Simulation summary

Formula	Case	Method	Remark	¹⁷O QCC (C_Q) [MHz]
amorphous InGaZnO4 cooled from the melt at 3 K/ps	O atom (bonded to 1 In, 1 Ga and 2 Zn; 2.91 Å from the defect) at an O vacancy (charge 0; the missing O was bonded to 3 In and 1 Zn; nearest metals In at 1.4 Å, In at 2.0 Å, In at 2.7 Å, Zn at 2.7 Å and Ga at 3.1 Å)	HSE06 on r2SCAN geometries	such values missed their lab check; a learned potential made the glass; it may ionize in a larger cell; the sign means little, as η is near 1	2.49